formula  system  functional  remark  transition-state energy relative to the separately adsorbed reactants [eV]
the reaction NH3* + O* → NH2* + OH* on Al-terminated Ni2Al3(10-11)  -  optB88-vdW//rev-vdW-DF2  the same calculation in rev-vdW-DF2 missed its lab check  0.39
surface reaction RhCl(PF3)2* + Si* ⟶ Rh(PF3)2* + SiCl* on the Rh(211) slab  -  rev-vdW-DF2  this method missed its lab check; a bond is so stretched that an adsorbate may be little more than its pieces; a lower path, on which other bonds change too, may exist; the barrier may be far too high, as the path may not begin at the reactant's lowest pose  1.61
reaction Ir(CH2CHCH2)3* + O* → Ir(CH2CHCH2)2(CH2CCH2)* + OH* on Ir(211) precovered with 7.7 O per nm²  1.82 nm² cell  rev-vdW-DF2  this method missed its lab check on clean surfaces' barriers; the surface itself rearranges; the layer rearranges into a higher form than its reference, and a lower one may exist  0.86
reaction Ru(Cp)* + H* → Ru* + CpH* on Al-terminated RuAl(100)  -  rev-vdW-DF2  this method missed its lab check; the saddle is only one stage's, and another may be higher; DFT didn't follow the whole path; the saddle is mainly another motion than the bond's breaking  2.37
Ti(CH3)Cl3* + AlI2* -> Ti(CH3)Cl2* + AlClI2* on Al-terminated Al3Ti (110)  -  RPBE//rev-vdW-DF2  -  0.54
reaction Ti(CH3)2Cp2* + H* → Ti(CH3)Cp2* + CH4* on Si-terminated C49-TiSi2(021) (axes a < c < b)  -  RPBE//rev-vdW-DF2  the saddle is only one stage's, and another may be higher; the barrier may be far too high, as the path may not begin at the reactant's lowest pose; DFT didn't follow the whole path  0.93
reaction Ru(PhEt)(chd)* + O* → Ru(PhEt)* + cyclo[CH(O)CH2CH2CHCHCH]* on Ru(10-15)  PhEt: ethylbenzene, chd: 1,3-cyclohexadiene  RPBE//rev-vdW-DF2  a bond is so stretched that an adsorbate may be little more than its pieces; an adsorbate's ring lies on the surface, and has nearly left its metal; the saddle is only one stage's, and another may be higher; the barrier may be too low, as DFT didn't follow the whole path; the barrier may be far too high, as the path may not begin at the reactant's lowest pose; the path may not begin at the reactant's pose; DFT didn't follow the whole path; the saddle is mainly another motion than the bond's breaking  2.94
reaction Ni(dmap)2* + H* → Ni(dmap)* + Hdmap* on Ni/Si-terminated NiSi(111) precovered with 2.6 H per nm²  1.54 nm² cell, Hdmap: 1-dimethylamino-2-propanol, dmap: 1-dimethylamino-2-propoxide  RPBE//rev-vdW-DF2  the layer rearranges into a higher form than its reference, and a lower one may exist; the barrier may be far too high, as the path may not begin at the reactant's lowest pose; the barrier may be too low, as DFT didn't follow the whole path  2.63
reaction MoBr4* + Si* → MoBr3* + SiBr* on Mo(110) precovered with 10.7 Si per nm²  1.12 nm² cell  rev-vdW-DF2  this method missed its lab check on clean surfaces' barriers; an adsorbed state may be short-lived  0.35
Me-amd* + CH3OH* → HMe-amd* + CH3O* on the Co(0001) surface  HMe-amd: N,N'-dimethylacetamidine, Me-amd: N,N'-dimethylacetamidinate  r2SCAN+rVV10//rev-vdW-DF2  the same calculation in rev-vdW-DF2 missed its lab check  0.19
NH3* + O* → NH2* + OH* on the Si-terminated (021) surface of ZrSi2, indexed with axes c < a < b  -  RPBE//rev-vdW-DF2  -  0.57
the reaction Cu(dmap)2* + H* → Cu(dmap)* + Hdmap* on Al-terminated θ-CuAl2(001)  Hdmap: 1-dimethylamino-2-propanol, dmap: 1-dimethylamino-2-propoxide  RPBE//rev-vdW-DF2  a bond is so stretched that an adsorbate may be little more than its pieces  1.27
elementary step MoF5* + H* → MoF4* + HF* on β-Mo2N(001) with mixed Mo/N termination  -  r2SCAN+rVV10//rev-vdW-DF2  the same calculation in rev-vdW-DF2 missed its lab check; may include the slab's own magnetism; the path's real top is probably higher; only an estimate, as no saddle converged  1.88
Ni(tmeda)Cl2* + Al(CH3)2* → Ni(tmeda)Cl* + Al(CH3)2Cl* on the Al-terminated NiAl(100) surface  tmeda: tetramethylethylenediamine  rev-vdW-DF2  this method missed its lab check; the barrier may be far too high, as the path may not begin at the reactant's lowest pose; only an estimate, as no saddle converged  0.92
reaction NH2* + O* → NH* + OH* on the Hf/N-terminated HfN(100) surface  -  rev-vdW-DF2  this method missed its lab check  0.49
reaction Pt(CH3)2(CO)2* + H* → Pt(CH3)(CO)2* + CH4* on Si-terminated PtSi(011) (axes b < a < c) precovered with 2.5 H per nm²  1.58 nm² cell  r2SCAN+rVV10//rev-vdW-DF2  the same calculation in rev-vdW-DF2 missed its lab check on clean surfaces' barriers; it may split as it lands  1.23
reaction Hf(CH3)2Cp2* + H* → Hf(CH3)Cp2* + CH4* on Si-terminated HfSi(210) (axes b < c < a)  -  rev-vdW-DF2  this method missed its lab check; the saddle is only one stage's, and another may be higher; DFT didn't follow the whole path  1.51
reaction ZrCpCl2* + AlH3Cl* → ZrHCpCl2* + AlH2Cl* on Al-terminated D023-ZrAl3(110)  -  rev-vdW-DF2  this method missed its lab check  0.98
the reaction cyclo[C(CO)CHCHCHCH]* + O* → cyclo[C(CO)CCHCHCH]* + OH* on Pt(111)  -  r2SCAN+rVV10//rev-vdW-DF2  the same calculation in rev-vdW-DF2 missed its lab check  1.63
bimolecular surface reaction of Zn(C2H5)2 and WO2Cl2 adsorbates to Zn(C2H5)2Cl and WO2Cl adsorbates on the (110) face of tungsten  -  rev-vdW-DF2  this method missed its lab check; a pose with a barely broken bond is lower; the path's real top is probably higher; only an estimate, as no saddle converged  1.61
reaction CoH(PF3)4* + H* → Co(PF3)4* + H2* on Co/Si-terminated CoSi(100) precovered with 10.2 H per nm²  1.56 nm² cell  optB88-vdW//rev-vdW-DF2  the same calculation in rev-vdW-DF2 missed its lab check on clean surfaces' barriers  0.53
surface reaction CH2CHCO* + O* ⟶ CHCHCO* + OH* on the Ni(111) slab  -  rev-vdW-DF2  this method missed its lab check  1.20
surface reaction of adsorbed Si3H8 with adsorbed Br, giving adsorbed SiH3SiH2SiH2 and HBr, on Si-terminated tetragonal MoSi2(112) carrying 6.5 pre-adsorbed Br per nm²  1.24 nm² cell  RPBE//rev-vdW-DF2  the surface itself rearranges; the layer has a lower arrangement that the search missed; the barrier may be too high, as the path starts above the reactants' lowest state; the layer rearranges into a higher form than its reference, and a lower one may exist  3.01
reaction TiI4* + H* → TiI3* + HI* on Al-terminated γ-TiAl(110) precovered with 8.8 H per nm²  1.37 nm² cell  RPBE//rev-vdW-DF2  the barrier may be too high, as the path starts above the reactants' lowest state; the layer rearranges into a higher form than its reference, and a lower one may exist; the path's real top is probably higher; only an estimate, as no saddle converged  2.53
reaction NH3* + Cl* → NH2* + HCl* on the Si/Ti-terminated Ti5Si3(0001) surface  -  rev-vdW-DF2  this method missed its lab check; the program warned about an electronic state  2.38
formation of Ir(CO)3* and CH3CHCH2* from Ir(CH2CHCH2)(CO)3* and H* on the Si-terminated (011) facet of IrSi (unit cell with b < a < c)  -  optB88-vdW//rev-vdW-DF2  the same calculation in rev-vdW-DF2 missed its lab check; a lower path, on which other bonds change too, may exist; a much lower path may exist  1.21
reaction ScI* + H* → Sc* + HI* on Sc/Si-terminated ScSi(010) (axes c < a < b)  -  optB88-vdW//rev-vdW-DF2  the same calculation in rev-vdW-DF2 missed its lab check; a lower minimum lies just before the saddle; the saddle is mainly another motion than the bond's breaking  2.90